Computed values

According to ωB97M-V//PBE0-D3(BJ), the gas-phase reaction TeCl2 + NH3 → TeCl(NH2) + HCl (remark: not checked against measurements) has a ΔH(298 K) of reaction of 31.2 kJ mol⁻¹, a ΔG (298 K, 1 bar) of 32 kJ mol⁻¹, a ΔG (500 K, 1 bar) of 33 kJ mol⁻¹ and a ΔG (700 K, 1 bar) of 32 kJ mol⁻¹. At the rev-vdW-DF2 level, the reaction SiClCH3* → CH3* + SiCl* on Si-terminated ZrSi2(021) (axes c < a < b) (remark: this method missed its lab check) shows an activation energy (Ea) relative to the adsorbed reactant state of 1.35 eV. At the B2GP-PLYP-D3(BJ)//ωB97X-D3(BJ) level, the gas-phase ion-pair formation e⁻ + GaMeF → GaF⁺ + CH3⁻ + e⁻ (remark: not checked against measurements) shows a thermochemical onset at 0 K of 11.26 eV. According to optB88-vdW//rev-vdW-DF2, BI adsorbed on Cu(111) (remark: the same calculation in rev-vdW-DF2 missed its lab check) has a formation energy (gas-phase references: BH3, HI, H2) of -1.09 eV. According to DFT-r2SCAN, PdAl (P213, No. 198) (remark: not checked against measurements) has a contribution of closed hole sheets to the total Fermi surface area of 66 % and a relative Fermi surface area of closed electron-like pockets of 35 %. According to RPBE//rev-vdW-DF2, the reaction SiCl* + H* → HCl* + Si* on Mo/Si-terminated tetragonal MoSi2(110) (remark: not checked against measurements) has a reaction energy with each species adsorbed separately of 0.91 eV. According to DFT-r2SCAN, an In atom (bonded to 6 O at 2.04 to 2.45 Å) in amorphous InGaZnO4 (quenched structure 4, no defects) (remark: such values missed their lab check, which had only other elements; a learned potential made the glass) has a ¹¹⁵In quadrupolar coupling constant C_Q of 74 MHz and an electric field gradient asymmetry parameter of 0.75. According to HSE06 on r2SCAN geometries, an In atom (bonded to 5 O; 3.11 Å from the defect) at interstitial H (charge -1; as H on metal; nearest metals Ga at 1.6 Å, In at 2.7 Å, Zn at 2.8 Å, In at 3.1 Å and Ga at 3.5 Å) in amorphous In-Ga-Zn oxide (In:Ga:Zn = 2:2:1) (remark: such values missed their lab check, which had only other elements; a learned potential made the glass; usually not the lowest form at this charge; includes a lasting rearrangement of the glass) has a ¹¹⁵In quadrupolar coupling constant C_Q of 169 MHz.